Computed values

W4MoN5 [P-6m2], +2% biaxial strain in the (0001) plane | LAK | volume: 10.6 Å³ per atom
Al1 In3 P4 [#8] | r2SCAN | lattice constant a: 13.58 Å | lattice constant b: 4.093 Å | lattice constant c: 7.096 Å | density: 4.234 g/cm³ | mean distance to the nearest neighbour: 2.458 Å | β of the conventional cell: 99.97 °
LiZrZn2 [Fm-3m], at 2 GPa | PBE | density of states within about 0.2 eV of the Fermi level: 0.438 states/eV per atom | mean Fermi velocity: 5.539 10⁵ m/s
Pb3ZrHf2O9 [P4/mmm] | LDA | volume: 13.7 Å³ per atom